Formula; Space group; System; Theory; Remark; Result; expt.
Ti5NbZn6(001) surface; Immm, no. 71; slab thickness = 17.8 Å; PBEsol; -; net magnetic moment 0.04 μB per atom; -
Ga2Al2NP3(010) surface; Cm, no. 8; slab thickness = 9.1 Å; PBEsol; -; electron affinity 4.45 eV; -
CuCrS2(11-20) surface; R3m, no. 160; slab thickness = 5.2 Å; AM05; -; work function 4.84 eV; -
Ga5AlPSb5; P1; neutral Sb vacancy (site 3 of 5), 24-atom cell, from the pure elements; r2SCAN; doubtful; formation energy 2.71 eV; -
τ-MnAl; -; -; optB86b-vdW; -; "density of states within about 0.4 eV of the Fermi level 0.629 states/eV per atom; spin polarisation near the Fermi level -34.26 %; largest spin moment on one atom 2.366 μB"; MnAl (τ, P4/mmm): ordered moment 1.94 μB (for Mn)
Y2Si2O7; P21/m; Br substituting for O (site 3 of 5), 1 in 28; r2SCAN; -; "net spin moment of the cell 1 μB; largest spin moment on one atom 0.058 μB"; -
La2Pt2Mg; P4/mbm, no. 127; -; r²SCAN-L; -; density of states within about 0.4 eV of the Fermi level 0.733 states/eV per atom; -
Au5Ag6Ga; -; (001) film, ~12 Å thick ({110} of the parent tetragonal lattice), outermost Ag replaced by Li; r2SCAN; -; work function 3.80 eV; -
SrAu2SnS4(010) surface; I222, no. 23; slab thickness = 19.0 Å; HSE06; -; calculated band gap 2.06 eV; -
Cs2HgBr; Cmcm, no. 63; -; HSE12s; -; density of states within about 0.2 eV of the Fermi level 0.458 states/eV per atom; -
MgCu2Zn10; P-1, no. 2; neutral Mg-on-Cu antisite defect, 26-atom simulation cell, with respect to the elemental phases; SevenNet-l3i5 (machine-learned potential); -; formation energy 0.44 eV; -
TaMoRuCo5; Amm2, no. 38; -; LDA; doubtful: it includes the strain energy of another functional's geometry; formation energy -0.21 eV per atom; -
K4InBrCl4; Cm, no. 8; -; PBEsol; -; formation energy -1.71 eV per atom; -
TiRuFeGe; F-43m; Si substituting for Ge, 1 in 8; PBEsol; -; substitution energy -0.82 eV; -
Sr2Pt4AlSi3; P-4m2, no. 115; neutral Al-on-Sr antisite defect, 30-atom simulation cell, with respect to the elemental phases; HSE06; doubtful: it includes the strain energy of another functional's geometry; formation energy 2.85 eV; -
TiBi2FeO6; R3, no. 146; neutral vacant O site (4-fold site), 30 atoms per supercell; HSE06; -; "mean outward shift of the defect site's first shell of neighbours -0.007 Å; largest shift of a host atom 0.436 Å"; -
MoN; P31c, no. 159; substitutional Zr impurity at the Mo site (site 1 of 2), 1 out of 16; HSE06; -; density of states within about 0.4 eV of the Fermi level 0.317 states/eV per atom; -
IrPtSn4(101) surface; P4/mmm, no. 123; slab thickness = 3.7 Å; HSE06; -; work function 4.08 eV; -
VIr2Co; P4/mmm, no. 123; substitutional Nb impurity at the vanadium site, 1 out of 8; MS1; -; density of states within about 0.4 eV of the Fermi level 0.551 states/eV per atom; -
BaCu2Si(10-10) surface; P6_3/mmc, no. 194; slab thickness = 10.7 Å; HSE06; -; density of states within about 0.2 eV of the Fermi level 0.241 states/eV per atom; -
InGaSe3; Cc; -; r2SCAN; -; formation energy -0.69 eV per atom; -
TaNi2Al2Ge; I4/mmm, no. 139; -; PBEsol; -; bulk modulus 173 GPa; -
La2WO6; P2_1/c, no. 14; neutral vacant O site (site 1 of 3), 36 atoms per supercell; r2SCAN; -; "net spin moment of the cell 2 μB; largest spin moment on one atom 0.489 μB"; -
Hf2Zr3Se10; C2/m; sheet, 1 layer; r²SCAN+D3(BJ)-ATM; -; formation energy -1.49 eV per atom; -
ordered Hf0.5Zr0.5SnS4; C2/m, no. 12; substitutional As impurity at the S site (next to 1 Hf, 1 Sn and 1 Zr), 1 out of 32; DSH; -; "calculated widest gap near the Fermi level 1.061 eV; calculated gap between filled and empty levels 1.061 eV; net spin moment of the cell 1 μB; largest spin moment on one atom 0.350 μB"; -
Zr7C2N5; C2/m, no. 12; neutral N-on-C antisite defect, 42-atom simulation cell, with respect to the elemental phases; PBEsol; -; formation energy -2.07 eV; -
PdCu2Sn2; P-6m2, no. 187; substitutional Zn impurity at the Pd site, 1 out of 6; HISS; -; density of states within about 0.4 eV of the Fermi level 0.261 states/eV per atom; -
BaMgAg; P4/nmm, no. 129; neutral vacant Mg site, 24 atoms per supercell; r2SCAN; -; density of states within about 0.4 eV of the Fermi level 0.720 states/eV per atom; -
ordered W0.625Mo0.375(110) surface; P4/mmm, no. 123; slab thickness = 4.4 Å; HSE12s; doubtful; density of states within about 0.2 eV of the Fermi level 0.651 states/eV per atom; -
Li8O2Br3Cl; Amm2; -; LAK; -; mean electron effective mass 0.53 electron masses; -
Sr3Pt; P6322; -; r2SCAN; -; formation energy -0.58 eV per atom; -
V6Mo(100) surface; C2/m, no. 12; slab thickness = 17.8 Å; LDA; -; density of states within about 0.2 eV of the Fermi level 1.471 states/eV per atom; -